Simulation summary

Calculations on monoclinic GePt2SiTa2 (space group Pm, no. 6) with r2SCAN yield a density of states N(E) averaged over approximately E_F ± 0.4 eV of 0.319 states/eV per atom, an isotropic shear modulus μ (Hill approximation) of 82.22 GPa, a Young's modulus (Voigt–Reuss–Hill average) of 217.3 GPa, an energy of mixing ΔE_mix (reference states: TaPtGe and TaPtSi, both in space group P21/m) of 8.439 meV/atom, a ν_VRH of 0.322 and a polycrystalline P-wave velocity of 4.575 km/s.